When LuGeNO<sub>2</sub> [Imma, no. 74] is calculated with r2SCAN+rVV10, the electron effective mass is 0.75 electron masses.

When C<sub>6</sub>H<sub>6</sub>AlIO<sub>2</sub> [P-1, no. 2] is calculated with r2SCAN+D3(BJ) (remark: doubtful: the cell isn't fully relaxed), the hole mass (harmonic mean over directions) is 2.598 m_e.

We ran rev-vdW-DF2 on CrPSe<sub>3</sub> [C2/m, no. 12] and found that its lattice constant a is 6.361 Å, its lattice constant b is 10.90 Å, its lattice constant c is 6.639 Å, its density is 4.876 g/cm³, its mean distance to the nearest neighbour is 2.387 Å and its β of the conventional cell is 108.8 °.

We ran MACE-MPA-0 (machine-learned potential) on Ba2EuSb2 [P-3m1] and found that its volume is 42.3 Å³ per atom.

We ran DFT (PBEsol) on CsCuF4 [P4/mmm] and found that its volume is 15.6 Å³ per atom.

We ran OFR2 on UCo<sub>2</sub>Ge<sub>2</sub> [I4/mmm, no. 139] (remark: doubtful: the run may have ended in a false, metastable or unconverged electronic or spin state) and found that its magnetic moment is 0.06 μB per atom.

We ran DFT (r2SCAN) on hexagonal delafossite ScCuO<sub>2</sub> (+3% shear deformation between [11-20] and [1-100]) and found that its calculated band gap is 2.52 eV. Experimentally, unstrained ScCuO2 (phase not stated) has a band gap of 3.5 eV.

When AgH<sub>4</sub>C<sub>2</sub>N<sub>3</sub>O<sub>2</sub> [P2<sub>1</sub>/c, no. 14] is calculated with GW (G₀W₀@PBEsol), the calculated smallest direct gap is 4.225 eV.

When AgHg<sub>2</sub>GaTe<sub>4</sub> [I-4, no. 82] is calculated with DFT (r2SCAN), the shear modulus (Hill average) is 15.45 GPa, the Young's modulus (Hill average) is 41.40 GPa, the elastic constant C11 is 55.72 GPa, the elastic constant C12 is 36.70 GPa, the elastic constant C13 is 36.97 GPa and the elastic constant C33 is 55.30 GPa.

When OsPt<sub>6</sub>Ni [P4/mmm, no. 123] is calculated with PET-OMat-S (machine-learned potential) (remark: without LO-TO splitting), the highest zone-center phonon is 190 cm⁻¹.

We ran HSE06+D3 on HfZr<sub>2</sub>S<sub>5</sub>Te [P1, no. 1] ((001) in-plane biaxial strain of -2%) and found that its longest distance from Hf to its first shell of neighbours is 2.524 Å and its strain normal to the (001) plane is 0.737 %.

We ran SCAN0 on Ac2SiCl2 [P-3m1] and found that its calculated smallest direct gap is 1.873 eV.

We ran hybrid DFT (HSE06) on GeSi<sub>5</sub> [C222, no. 21] ((001) in-plane biaxial strain of +3%) and found that its calculated band gap is 0.65 eV.

We ran DFT (r2SCAN) on NbMoCo [Cm, no. 8] (I4mm site ordering) and found that its density of states within about 0.4 eV of the Fermi level is 0.893 states/eV per atom.

We ran MS-B86bl on BaLaRu2O6 [P4/mmm] and found that its density of states within about 0.2 eV of the Fermi level is 0.413 states/eV per atom, its spin polarisation near the Fermi level is -78.16 % and its largest spin moment on one atom is 1.068 μB.

When Y<sub>4</sub>P<sub>3</sub>Bi [Pm-3m, no. 221] is calculated with DFT (PBEsol), the volume is 24.1 Å³ per atom.